DFT results

According to PBE+D3(BJ), MoW₃S₈ in Imm2 ((010) in-plane biaxial strain of +1.5%) has a longest center-to-vertex distance in the S coordination polyhedron of 2.418 Å and an out-of-plane strain normal to (010) of -0.477 %.
According to GGA-PBE, Cd5S3SeTe in Imm2 has a longest center-to-vertex distance in the S coordination polyhedron of 2.598 Å.
At the rev-vdW-DF2 level, Mo₃WS₄Se₄ in Pm ((001) in-plane biaxial strain of -1%) shows a longest center-to-vertex distance in the S coordination polyhedron of 2.417 Å and an out-of-plane strain normal to (001) of 0.479 %.
At the rev-vdW-DF2 level, PtHfS₂Te₂ in Pm ((001) in-plane biaxial strain of +1%) shows a longest center-to-vertex distance in the S coordination polyhedron of 2.620 Å and an out-of-plane strain normal to (001) of -1.092 %.
According to r²SCAN, SrC₂N₂S₂ in C2/c ((001) in-plane biaxial strain of -1%) has a longest center-to-vertex distance in the S coordination polyhedron of 1.617 Å and an out-of-plane strain normal to (001) of 0.606 %.
According to GGA-PBEsol, MnK₂S₂ in Ibam (-1.6% [100] uniaxial strain) has a longest center-to-vertex distance in the S coordination polyhedron of 2.403 Å and an average Poisson strain of 0.567 %.
According to PBE+D3(BJ), Sn₂HfS₆ in C2/m (6 GPa) has a longest center-to-vertex distance in the S coordination polyhedron of 2.574 Å and a volumetric strain of -11.50 %.
At the PBE+D3(BJ) level, NbW3S3Se5 in Cm (-1% uniaxial strain along [001]) shows a longest center-to-vertex distance in the S coordination polyhedron of 2.441 Å and an average Poisson strain of 0.193 %.
At the rev-vdW-DF2 level, FePS₃ in C2/m ((001) in-plane biaxial strain of +1.2%) (remark: not the ground state) shows a longest center-to-vertex distance in the S coordination polyhedron of 2.074 Å and an out-of-plane strain normal to (001) of -0.560 %.
At the rev-vdW-DF2 level, α-SnS in Pnma (-0.5% uniaxial strain along [001]) shows a longest center-to-vertex distance in the S coordination polyhedron of 2.699 Å and an average Poisson strain of 0.148 %.
At the PBE+D3(BJ) level, GeSn₃S₅Se₃ in Pm ((001) in-plane biaxial strain of +1.6%) shows a longest center-to-vertex distance in the S coordination polyhedron of 2.631 Å and an out-of-plane strain normal to (001) of -1.726 %.
According to rev-vdW-DF2, Ge₈SSe₇ in Pm ((001) in-plane biaxial strain of -1.2%) has a longest center-to-vertex distance in the S coordination polyhedron of 2.478 Å and an out-of-plane strain normal to (001) of 0.396 %.
According to GGA-PBEsol, MnS₂ in Pnnm (+1.5% [100] uniaxial strain) has a longest center-to-vertex distance in the S coordination polyhedron of 2.348 Å and an average Poisson strain of -0.380 %.
At the PBE+D3(BJ) level, Mo3WS8 in Imm2 (+0.75% uniaxial strain along [001]) shows a longest center-to-vertex distance in the S coordination polyhedron of 2.412 Å and an average Poisson strain of -0.131 %.
At the rev-vdW-DF2 level, PbGeS₂ in Pmc2₁ (-1% [100] uniaxial strain) shows a longest center-to-vertex distance in the S coordination polyhedron of 2.496 Å and an average Poisson strain of 0.412 %.
According to rev-vdW-DF2, PdSeS in P2₁/c (+1% [001] uniaxial strain) has a longest center-to-vertex distance in the S coordination polyhedron of 2.394 Å and an average Poisson strain of -1.855 %.
At the PBE+D3(BJ) level, PtHfS₄ in P2/m ((100) in-plane biaxial strain of -2.4%) shows a longest center-to-vertex distance in the S coordination polyhedron of 2.518 Å and an out-of-plane strain normal to (100) of 2.014 %.
At the r²SCAN+D3(BJ) level, MoWS₂Se₂ in Cm ((100) in-plane biaxial strain of -0.75%) shows a longest center-to-vertex distance in the S coordination polyhedron of 2.410 Å and an out-of-plane strain normal to (100) of 0.444 %.
According to GGA-PBEsol, Nb₂Sr₃S₇ in C2/m (0.5 GPa) has a longest center-to-vertex distance in the S coordination polyhedron of 2.459 Å and a volumetric strain of -0.622 %.
At the rev-vdW-DF2 level, NiMnP₂S₆ in C2 ((001) in-plane biaxial strain of -2.4%) shows a longest center-to-vertex distance in the S coordination polyhedron of 2.034 Å and an out-of-plane strain normal to (001) of 1.033 %.
At the r²SCAN level, CdSbS2Br in C2/m (-3% uniaxial strain along [100]) shows a longest center-to-vertex distance in the S coordination polyhedron of 2.984 Å and an average Poisson strain of 0.793 %.
According to GGA-PBE, NbTaS₅ in Amm2 (6 GPa) has a longest center-to-vertex distance in the S coordination polyhedron of 2.518 Å and a volumetric strain of -7.119 %.
According to r²SCAN, Cd₃STe₂ in Cm (0.5 GPa) has a longest center-to-vertex distance in the S coordination polyhedron of 2.622 Å and a volumetric strain of -1.069 %.
At the PBE+D3(BJ) level, WSSe in Pm (-2.4% biaxial strain in the (001) plane) shows a longest center-to-vertex distance in the S coordination polyhedron of 2.403 Å and an out-of-plane strain normal to (001) of 0.880 %.
According to r²SCAN, Sn₄Pb₂SSe₅ in Cm (-0.5% [001] uniaxial strain) has a longest center-to-vertex distance in the S coordination polyhedron of 3.205 Å and an average Poisson strain of 0.112 %.
According to PBE+D3(BJ), SnSSe in C2/m (-1% [010] uniaxial strain) has a longest center-to-vertex distance in the S coordination polyhedron of 2.604 Å and an average Poisson strain of 0.299 %.
At the rev-vdW-DF2 level, Ge₄SSe₃ in Pm ((001) in-plane biaxial strain of -1.6%) shows a longest center-to-vertex distance in the S coordination polyhedron of 2.490 Å and an out-of-plane strain normal to (001) of 0.518 %.
According to PBE+D3(BJ), Mo₄SSe₆Te in Pm (+4.5% [010] uniaxial strain) has a longest center-to-vertex distance in the S coordination polyhedron of 2.437 Å and an average Poisson strain of -0.897 %.
According to GGA-PBEsol, Ag5SbS4 in Cmc21 (-1% biaxial strain in the (010) plane) has a longest center-to-vertex distance in the S coordination polyhedron of 2.860 Å and an out-of-plane strain normal to (010) of 1.217 %.
According to GGA-PBEsol, LiFeS2O8 in C2/m has a longest center-to-vertex distance in the S coordination polyhedron of 1.501 Å.
According to r²SCAN+D3(BJ), TiZr₂SSe₅ in Cm (+1% [010] uniaxial strain) has a longest center-to-vertex distance in the S coordination polyhedron of 2.551 Å and an average Poisson strain of -0.180 %.
According to GGA-PBE, Zn₂CdS₃ in Imm2 ((100) in-plane biaxial strain of +0.5%) has a longest center-to-vertex distance in the S coordination polyhedron of 2.569 Å and an out-of-plane strain normal to (100) of -0.390 %.